DFT results

crystal	system	functional	remark	one third of the trace of the 121Sb hyperfine tensor A, atom with the most spin, charge state -1 [MHz]
Si dangling bond (backed by one Ge, one O and one Si) with Sb in place of the Si near the interface of HfO2/SiO2 on Si0.75Ge0.25(001) strained to Si	distance into Si<sub>0.75</sub>Ge<sub>0.25</sub> from interface 1: 0.6 Å (upper (001) face of Si<sub>0.75</sub>Ge<sub>0.25</sub>, SiO<sub>2</sub> overlayer)	DFT-HSE06	one site in one model; this method missed its lab check	34.2